Calculated properties

Formula & Space group & Theory & Mixing energy relative to Cd$_2$Hg$_2$ZnS$_5$ and Cd$_2$Hg$_2$ZnSe$_5$ in the Cm structure [meV per atom] \\
\hline
monoclinic Cd$_2$Hg$_2$ZnSe$_3$S$_2$ & Cm & HSE06 & 3.655 \\